Compound, Space group, Theory, B0 [GPa], observed
hexagonal Hg2La, "P6/mmm, no. 191", r²SCAN+D4, 59, -
trigonal Pd2Ba9Na3, "P-3m1, no. 164", DFT (r2SCAN), 11, -
trigonal Ru2InO6, "P-3m1, no. 164", DFT (r2SCAN), 141, -
hexagonal La3Ba2Si7, "P-62m, no. 189", DFT (r2SCAN), 59, -
HgZn3Se4, P-43m, DFT-LDA, 68, -
spinel Fe2GeO4, -, r²SCAN+U, 186, bulk modulus = 196 GPa
orthorhombic Cr2Ti4Ge5, "Ibam, no. 72", DFT (PBEsol), 163, -
orthorhombic Zn2Cu4La, "Pnma, no. 62", r²SCAN+rVV10, 103, -
orthorhombic CaVO3, Pnma, DFT (PBEsol), 201, -
orthorhombic TaAlO4, "Pbcn, no. 60", r²SCAN+rVV10, 266, -
trigonal Ba2H2S, "P-3m1, no. 164", r²SCAN+rVV10, 37, -
tetragonal AgPd2Li, "I4/mmm, no. 139", DFT (r2SCAN), 112, -